* Cd2ZnS2Se (P3m1), at 3 GPa: PET-MAD-S 1.6 (machine-learned potential) (remark: without LO-TO splitting) highest phonon wavenumber at q = 0 (without LO–TO splitting) 323 cm^-1
* Ag₂Li₂S₄Ti (C2, no. 5): DFT-LDA (remark: doubtful: it includes the strain energy of another functional's geometry) relative energy E_rel (reference: I4̄2m ordering) -26.89 meV per atom
* AlMnPt₂ (Cmmm, no. 65): WC (remark: not the ground state) magnetic moment per atom 1.04 μ_B/atom
* Heusler Fe₂MnSi, (001) plane strained biaxially by -1.5%: HSE06 hybrid DFT magnetic moment per atom 1.87 μ_B/atom [measured: unstrained Fe2MnSi (L2_1, Fm-3m): saturation moment per atom = 0.583 μB]